Computed values

We ran PBE+D2 on Mo2S2SeTe in P3m1 (+2% uniaxial strain parallel to [0001]) and found that its calculated smallest direct gap is 0.299 eV.

We ran PBEsol on TaTi2RuO8 in Pmmm and found that its density of states within about 0.4 eV of the Fermi level is 0.407 states/eV per atom, its spin polarisation near the Fermi level is -32.88 % and its largest spin moment on one atom is 0.896 μB.

When CPb3 in Pm is calculated with PBEsol, the formation energy is 0.68 eV per atom.

When MgPb2TeO6 in P4/mmm (P4/mmm order with 67% unlike pairs) is calculated with HSE06@PBE, the calculated band gap is 2.12 eV.

When Ba2BiTaO6 in C2/m is calculated with PBEsol, the electron effective mass is 0.47 electron masses.

We ran PBEsol on CuCoAl in Pmmm and found that its transverse speed of sound in a polycrystal is 3.336 km/s and its elastic Debye temperature is 462.8 K.

When ordered Ge0.75Si0.25 in C2/m (+2% uniaxial strain parallel to [001]) is calculated with Tersoff (force field), the energy relative to the unstrained cell is 3.834 meV/atom and the uniaxial stress, positive in tension is 2.801 GPa.

We ran PBEsol on a two-dimensional structure of MoO3 (in-plane ε_xx = ε_yy = +2%) and found that its energy relative to the unstrained cell is 6.307 meV/atom and its mean in-plane stress, positive in tension is 2.982 N/m.